Calculated properties

compound	system	theory	remark	result
a 3-atom W cluster on hydroxylated α-Al2O3(0001), with 15.3 bridging OH per nm²	unreacted with the surface	PBEsol	the same calculation in r2SCAN+rVV10 missed its lab check; rests on an intact structure that is metastable against reacting with the surface; the flat form isn't level	energy of the heaped or upright form less the flat-lying form -0.05 eV
amorphous indium zinc oxide with an atomic In:Zn ratio of 2:1	O atom (bonded to 4 In; 3.94 Å from the defect) at interstitial H (charge +1; as a hydroxyl; nearest metals Zn at 2.4 Å, Zn at 2.5 Å, In at 2.6 Å, In at 2.7 Å and In at 2.9 Å)	r2SCAN	such values missed their lab check; a learned potential made the glass	¹⁷O NMR quadrupolar coupling parameter C_Q 1.54 MHz; quadrupole asymmetry parameter η 0.67